With optB86b-vdW, we obtain for a bilayer of α-In2Se3-type Ga2Se3 (fourfold side down) midway between AbBcA BaAcB and AbBcA CbBaC stacking (sites lettered from the bottom, anions in capitals) (remark: not checked against measurements; rough, as the gap is nearly or fully closed; sensitive to the choice of valence shells) an energy relative to AbBcA BaAcB stacking of 17.03 meV per unit cell and a van der Waals gap (distance between facing atomic planes) of 3.284 Å.

With rev-vdW-DF2 in Quantum ESPRESSO on VASP's geometries, we obtain for a bilayer of α-In2Se3 (fourfold side down) midway between AbBcA BaAcB and AbBcA CbBaC stacking (sites lettered from the bottom, anions in capitals) (remark: not checked against measurements; rough, as the gap is nearly or fully closed; a layer's own planes slip at some shifts, so it may keep its form only by symmetry; sensitive to the choice of valence shells) an energy relative to AbBcA BaAcB stacking of 18.95 meV per unit cell.